Calculated properties

formula	symmetry	system	method	remark	surface formation energy [J/m^2]
RuNi4Al5	P4/mmm, no. 123	(1 1 0) surface plane, d_slab = 8.3 Å	HSE06	doubtful: it includes the strain energy of another functional's geometry	1.89